formula & case & method & remark & result \\
\hline
interstitial C near the interface of nitrided SiO2 on 4H-SiC(11-20) & 0.1 Å into the amorphous SiO2 from interface 2, bonded to 1 H + 1 N + 1 Si at charge +2, bonded to 1 O + 2 Si at charge -2 & HSE06 & one site in one model; its rebonding leaves an atom further out short of a bond & net spin polarization N↑ − N↓ in charge state -1 1 μB; nearest-neighbor distance of the C atom, to O, charge state -1 1.368 Å; IAO partial charge on C (charge state -1) -0.46 e; peak single-atom spin from Hirshfeld population analysis, on C, in the -1 charge state 0.53 μB \\
near-interface oxygen interstitial in a-Al$_{2}$O$_{3}$/bixbyite-In$_{2}$O$_{3}$(001) & a-Al$_{2}$O$_{3}$ side, 5.0 Å from interface 1, nearest neighbors 2 Al and 1 O (q = 0), 3 Al (q = -2) & HSE06 & one site in one model & net spin polarization N↑ − N↓ in charge state 0 0.00 μB; nearest-neighbour distance of the O atom (O–O), q = 0 1.436 Å; IAO partial charge on O (charge state 0) -0.44 e \\
interstitial H atom near the interface of an Al$_{2}$O$_{3}$ layer on Ge(001) & 2.2 Å into the Ge from interface 2, the lower (001) face of Ge against Al2O3, bonded to 1 O at charge +1, bonded to 1 Ge at charge -1 & HSE06 & one site in one model; its depth differs with its charge & net spin polarization N↑ − N↓ in charge state +1 0.00 μB; nearest-neighbor distance of the H atom, to O, charge state +1 0.971 Å; IAO partial charge on H (charge state +1) 0.38 e \\
F on N's site with added H near the interface of SiO2 on the polar faces of GaN & depth 3.2 Å in the GaN, Ga-polar (0001) face against SiO$_{2}$, interface 1 & HSE06 & one site in one model; its depth differs with its charge & net spin polarization N↑ − N↓ in charge state +3 0.00 μB \\
missing O atom with N added, near the boundary of amorphous HfO$_{2}$ on amorphous SiO$_{2}$ & a-HfO$_{2}$ side of interface 1, d = 0.3 Å & HSE06 & one site in one model & net spin polarization N↑ − N↓ in charge state +1 0.00 μB; nearest-neighbor distance of the N atom, to O, charge state +1 1.539 Å; IAO partial charge on N (charge state +1) -0.67 e \\
Ga substituting for As near the interface of Al$_{2}$O$_{3}$ on In$_{0.5}$Ga$_{0.5}$As(110) & d = 9.1 Å from interface 2 on the In$_{0.5}$Ga$_{0.5}$As side, lower In$_{0.5}$Ga$_{0.5}$As (110) face contacting Al$_{2}$O$_{3}$, 2×Ga + 2×In coordination & HSE06 & one site in one model & net spin polarization N↑ − N↓ in charge state 0 0.00 μB; nearest-neighbour distance of the Ga atom (Ga–Ga), q = 0 2.408 Å; IAO partial charge on Ga (charge state 0) -0.17 e \\
an O vacancy with added NH near the interface of amorphous Al2O3 on amorphous In3GaZn2O8 & 0.4 Å into the amorphous In3GaZn2O8 from interface 1 & HSE06 & one site in one model; the passivant doesn't stay bonded at the defect; its depth differs with its charge & net spin polarization N↑ − N↓ in charge state +5 1 μB; peak single-atom spin from Hirshfeld population analysis, on N, in the +5 charge state 0.62 μB \\
O vacancy in the interfacial region of orthorhombic Hf$_{0.5}$Zr$_{0.5}$O$_{2}$(100) on amorphous Al$_{2}$O$_{3}$ & 0.8 Å into the orthorhombic Hf0.5Zr0.5O2 from interface 1, at a site bonded to 1 Al + 1 Hf + 1 Zr & HSE06 & one site in one model & net spin polarization N↑ − N↓ in charge state 0 0.00 μB; smallest Al-Hf spacing across the vacancy for defect charge 0 2.91 Å \\
vacant Si site near the boundary between Si$_{2}$N$_{2}$O and a Si(001) substrate & 9.0 Å on the Si side of interface 2, site bonded to 4 Si atoms & HSE06 & one site in one model & net spin polarization N↑ − N↓ in charge state +2 0.00 μB; d(Si–Si), shortest across the vacancy in the +2 charge state 3.64 Å \\
an O vacancy with added SH near the interface of amorphous SiO2 on amorphous InGaZnO4 & 1.3 Å into the amorphous InGaZnO4 from interface 1 & HSE06 & one site in one model; the passivant doesn't stay bonded at the defect & net spin polarization N↑ − N↓ in charge state +3 0.00 μB \\
P on Se's site in free-standing monolayer WSe2 (2H) under 2% biaxial tension & - & HSE06 & such sites, shapes and spins missed their lab check & total spin moment, charge state +1 0.0 μB; separation between the P atom and its closest neighbour, W, for q = +1 2.34 Å; Q$_{B}$(P) at q = +1 -0.55 e; total spin moment, charge state 0 1 μB; separation between the P atom and its closest neighbour, W, for q = 0 2.39 Å; Q$_{B}$(P) at q = 0 -0.58 e \\
Ga_Al defect near the interface between amorphous Al$_{2}$O$_{3}$ and the amorphous InGaZn$_{4}$O$_{7}$ beneath it & 0.0 Å from interface 2 in a-InGaZn$_{4}$O$_{7}$, coordinated by 4 O & HSE06 & one site in one model & net spin polarization N↑ − N↓ in charge state 0 0.00 μB; nearest-neighbor distance of the Ga atom, to O, charge state 0 1.776 Å; IAO partial charge on Ga (charge state 0) 1.09 e \\